DFT results

At the PBEsol level, ordered AlAs0.75Sb0.25 (Pmm2) (at 3 GPa) shows a theoretical band gap of 0.66 eV.
According to r2SCAN, Co3ScB2 (P6/mmm) has a product of resistivity and electron mean free path along the c direction of 4.633 10⁻¹⁶ Ω m².
At the rev-vdW-DF2 level, BN (P-6m2) (at 4.5 GPa) (remark: doubtful: two programs disagree under rev-vdW-DF2) shows an average lattice thermal conductivity at 300 K of 308.8 W m⁻¹ K⁻¹, a 300 K lattice thermal conductivity (LTC) transverse to the c axis of 454.0 W m⁻¹ K⁻¹ and a lattice thermal conductivity (κxx + κyy + κzz)/3 at 300 K with one isotope per element of 364.8 W m⁻¹ K⁻¹. In experiments on BN (cubic, F-43m) at ambient pressure, the thermal conductivity is 6 W/(cm K) (300 K). In experiments on BN (h-BN, P63/mmc) at ambient pressure, the thermal conductivity is 602 W/(m K) (in the basal plane, 298 K, trilayer, uncertainty 247).
At the PBEsol+D3(BJ) level, In4MgAs4Se (R3m) shows a heat of formation of -0.32 eV atom⁻¹.
According to r2SCAN+rVV10, Cd2Zn (Fm-3m) (remark: doubtful) has a density of states within about 0.2 eV of the Fermi energy of 0.331 states/eV per atom and an average band velocity magnitude at EF of 13.53 10⁵ m/s.
At the PBEsol level, Sc6InN7 (Immm) shows an incompressibility of 208 GPa.
At the r2SCAN+D3(BJ) level, ordered GaTe0.25Se0.5S0.25 (Pm) shows a volume per atom of 25.5 Å³ per atom.
At the PBEsol level, RhLiNa2Cl6 (R3) (+0.8% uniaxial strain along [0001]) shows an ε(0) of 5.8.
According to SevenNet-l3i5 (machine-learned potential), ordered FeAl0.75Ga0.25Ge (I4mm) has a shear modulus (VRH average) of 33.97 GPa, an E_VRH of 93.66 GPa, a highest Γ-point phonon frequency of the simulation cell of 294.8 cm^-1, an energy of mixing ΔE_mix (reference states: FeAlGe and FeGaGe, both in space group P4/nmm) of -2.393 meV per atom, a Poisson's ratio νH in the Hill approximation of 0.379 and a longitudinal acoustic velocity (polycrystalline average) of 5.236 km/s.
At the PBEsol level, WV2 (C2/m) shows a softest optical mode frequency at q = 0 (negative if unstable) of 147.8 cm^-1.
According to LDA, TiRuC (Pmn21) has a density of states within about 0.2 eV of the Fermi energy of 0.558 states/eV per atom.
According to LDA, AlCuGe (F-43m) has a softest optical mode frequency at q = 0 (negative if unstable) of 121.8 cm^-1.